| Crystal | Space group | System | Functional | Lowest energy change on exchanging the positions of two dissimilar atoms [eV] |
|---|---|---|---|---|
| Pd3SnO8 | Pm, No. 6 | elements: metals | r²SCAN | -0.06 |
| Rh2Si | Fm-3m, No. 225 | elements: metals | r²SCAN | 3.35 |